Simulation summary

1. Li2BaSiSTe3 (Cm): HSE hole mass (harmonic mean over directions) 0.552 m_e
2. Ba4Cd2AsP3 (Cm): r²SCAN (remark: doubtful: two programs disagree under PBEsol) hole mass (harmonic mean over directions) 0.579 m_e
3. ZrBrCl (P2_1/m): DFT-LDA (remark: doubtful: the gap is so narrow that the bands may be inverted) hole mass (harmonic mean over directions) 0.790 m_e
4. PdSe6I2 (P-1), 2D form, 2 layers: r²SCAN+D3(BJ) hole mass (harmonic mean over directions) 1.084 m_e